Computed values

Pb2UO2(TeO3)3 (No. 14) by r2SCAN → U-site V_zz 87.6 ×10²¹ V/m², U-site field-gradient asymmetry parameter 0.36
Ga23O27N5 (No. 1) by r2SCAN → r2SCAN E_g w/o SOC 1.46 eV
CaRhGa5 (No. 123) by r2SCAN → small-sphere absorption in water over the 400–700 nm range 13 μm²/μm³, small-sphere absorption in water over the 700–1350 nm range 3.9 μm²/μm³
2H-tungsten diselenide by r²SCAN+rVV10 → slope of E_g versus pressure -90.2 meV/GPa, calculated hydrostatic deformation potential of the gap (dE_g/dlnV) 3.52 eV, calculated slope of the minimum direct gap vs. ln(V/V_0) -0.71 eV, bulk modulus 39.0 GPa; vs experiment: bulk modulus 72 GPa
Sr3MnRuO7 (No. 107) by r²SCAN+U → formation energy -2.49 eV/atom
Ce3Pd4Si4 (No. 71) by r2SCAN → number of 5d electrons per cerium atom in filled states 2.1, centroid of the occupied Ce 5d PDOS (E_F = 0) -2.45 eV, number of 4f electrons per cerium atom in filled states 1.1, centroid of the occupied Ce 4f PDOS (E_F = 0) -0.34 eV, number of 4d electrons per palladium atom in filled states 9.2, centroid of the occupied Pd 4d PDOS (E_F = 0) -3.79 eV
KVPO4·H2O (Pmn21) by r²SCAN+U → electron effective mass along a 0.48 m0, electron m* (∥ c) 0.49 m0, m_e* along b 0.51 m0
Tl2PtI4 (P4/mmm) by r²SCAN + SOC → spin splitting of the valence band 0.00 meV, linear-in-k valence-band spin-splitting parameter 0.00 eV Å, SOC-induced conduction-band spin splitting 0.00 meV, SOC-induced spin-splitting parameter α (conduction band) 0.00 eV Å
YAg3 (No. 59) by r2SCAN → volume 20.1 Å³/atom
Cs2NpBr6 (No. 225) by r²SCAN+U → Np spin moment magnitude (with SOC) 2.84 Bohr magnetons
Hf3Zn4Ga2 (C2/m) by r2SCAN → number of 4p electrons per gallium atom in filled states 3.0, centroid of the occupied Ga 4p PDOS (E_F = 0) -3.16 eV
SbAs3 (No. 160) by r²SCAN+rVV10 → number of 4p electrons per arsenic atom in filled states 3.3, centroid of the occupied As 4p PDOS (E_F = 0) -4.00 eV
ScNi2RhB (No. 123) by r2SCAN → number of 2p electrons per boron atom in filled states 2.8, centroid of the occupied B 2p PDOS (E_F = 0) -4.95 eV
SrIrIn3 (Imma) by r2SCAN → product of resistivity and electron mean free path along the least favourable axis 55.0 ×10⁻¹⁶ Ω m²
SRO (No. 11) by r2SCAN → elastic constant C44 75.0 GPa, elastic constant C55 30.2 GPa, elastic constant C66 73.2 GPa, elastic constant C15 5.8 GPa, elastic constant C25 4.8 GPa, elastic constant C35 16.3 GPa
KAgCrCl6 (No. 5) by r²SCAN+U+rVV10 shifted to the HSE06 gap → principal index of refraction at λ = 589 nm with vibration direction 30° from c 1.83, principal refractive index at 589 nm (33° from a) 2.17, b-axis refractive index at 589 nm 2.82
TiNi12Ga3 (P4/mmm) by r2SCAN → number of 3d electrons per titanium atom in filled states 3.0, centroid of the occupied Ti 3d PDOS (E_F = 0) -2.75 eV, number of 3d electrons per nickel atom in filled states 8.8, centroid of the occupied Ni 3d PDOS (E_F = 0) -2.03 eV, number of 4s electrons per gallium atom in filled states 1.3, centroid of the occupied Ga 4s PDOS (E_F = 0) -7.43 eV
C14H28Cu2O20 (P-1) by r²SCAN+rVV10 → spin splitting between the valence band edges 0.11 eV, opposite-spin CBM relative to the overall CBM 1.24 eV
LiMgPd2Al2 (P-3m1) by r2SCAN → Li-site V_zz 0.06 ×10²¹ V/m², Li-site field-gradient asymmetry parameter 0.00, magnitude of the Li quadrupole coupling constant 0.061 MHz, highest ν_NQR(Li) 0.030 MHz, Mg-site V_zz 1.70 ×10²¹ V/m², Mg-site field-gradient asymmetry parameter 0.00
CsScGeS4 (No. 11) by r²SCAN+rVV10 → density-of-states mass of conduction electrons 1.8 m0, effective conduction band density of states (300 K) 5.9e+19 per cm³, splitting between the lowest and second-lowest conduction bands 0.30 eV, effective mass of a hole (m*_h) 1.3 m0, hole DOS mass m_dh 5.9 m0, effective density of states at the valence band edge at 300 K 3.6e+20 per cm³
AgMn(SeO4)2 (No. 12) by r2SCAN → Ag-site V_zz -5.09 ×10²¹ V/m², Ag-site field-gradient asymmetry parameter 0.33, Mn-site V_zz 5.48 ×10²¹ V/m², Mn-site field-gradient asymmetry parameter 0.13, magnitude of the Mn quadrupole coupling constant 43.7 MHz, highest ν_NQR(Mn) 13.1 MHz
BaAu6Ga2Ge2 (No. 2) by r2SCAN → number of 4p electrons per gallium atom in filled states 2.5, centroid of the occupied Ga 4p PDOS (E_F = 0) -4.17 eV, number of 4s electrons per germanium atom in filled states 1.7, centroid of the occupied Ge 4s PDOS (E_F = 0) -8.55 eV, number of 4p electrons per germanium atom in filled states 2.9, centroid of the occupied Ge 4p PDOS (E_F = 0) -3.71 eV
CuMnPu2O8 (No. 65) by r²SCAN+U → magnetization M 0.67 μB per atom
Ag6CuF8 (C2/m) by r2SCAN → μ_Cu 0.74 Bohr magnetons